DFT results

Task: estimate the r2SCAN+U result for CrAsO₄ [P4̄2₁m].
Answer: energetic preference for ferromagnetism over the lowest-lying alternative ordering -19 meV per magnetic atom

Task: estimate the PBE result for CoPt₂Zn [I4/mmm].
Answer: density ρ 15.17 g/cm³, ΔE vs. competing phases 56 meV/atom, atomisation energy per atom 4.57 eV atom⁻¹ and density of states at the Fermi energy 0.95 per eV per atom

Task: estimate the r2SCAN+U result for Mn₃VO₆ [C2].
Answer: density ρ 4.59 g/cm³

Task: estimate the r²SCAN result for La2InAs [Cmcm].
Answer: total magnetic moment per atom 0.00 μB per atom

Task: estimate the r2SCAN+U result for M-YNbO₄.
Answer: density ρ 5.53 g/cm³ and ΔE vs. competing phases -113 meV/atom
When it is measured, the density is 5.57 g/cm³ (β-fergusonite, calculated from cell).

Q: What does r2SCAN+U give for NaNi2O4 [P21/m]?
A: The formation enthalpy is -1.16 eV atom⁻¹.

Task: estimate the r2SCAN+rVV10 result for RbZr2S4 [P21/m] (no spin).
Answer: density ρ 3.53 g/cm³, atomisation energy per atom 5.44 eV atom⁻¹ and density of states at the Fermi energy 0.362 per eV per atom

Q: What does r²SCAN give for CaBeO₂ [P3₁21]?
A: The total magnetic moment per atom is 0.00 μB per atom.